First-principles data

At the rev-vdW-DF2 level, free-standing 2H-MoS2 monolayer containing Al_Mo beside V_S (remark: a lower bound, as the guest's own compounds aren't counted; not checked against measurements) shows a formation energy when neutral (Mo-rich, with Al from fcc Al) of 3.38 eV and a formation energy when neutral (S-rich, with Al from fcc Al) of 2.04 eV.